DFT results

Crystal & System & Method & Result \\
\hline
gaseous RuI(CO)2 & name: dicarbonyliodoruthenium & ωB97X-D3(BJ) & d(Ru–I) 2.566 Å; shortest Ru–C bond length (central atom to ligand) 1.824 Å; longest Ru(center)–C(ligand) distance 1.886 Å; C–Ru–C valence angle 88 °; minimum bond angle θ(C–Ru–I) 107 °; maximum C–Ru–I valence angle 165 ° \\
gaseous RuI2⁻ & quartet, anion of: ruthenium diiodide & ωB97X-D3(BJ) & Ru–I distance (center to ligand) 2.603 Å; I–Ru–I valence angle 180 ° \\
gaseous RuI4⁺ & doublet, cation of: ruthenium tetraiodide & ωB97X-D3(BJ) & Ru–I distance (center to ligand) 2.419 Å; minimum I-Ru-I angle 109 °; largest I–Ru–I bond angle 110 ° \\
gas-phase ligand exchange Ru(C2H5)Cp(CO)2 + AlI3 → RuCpI(CO)2 + Al(C2H5)I2 & - & ωB97X-D3(BJ) & d(Ru–I) of the new bond in the first product 2.65 Å; MBO(Ru–I) for the new bond in the first product 0.92; partial atomic charge (Hirshfeld) on Ru in product 1 0.29 e; newly formed Al–C bond distance in product 2 1.94 Å; Mayer bond order of the new Al-C bond in the second product 1.09; Hirshfeld partial charge q(Al) in the second product 0.43 e \\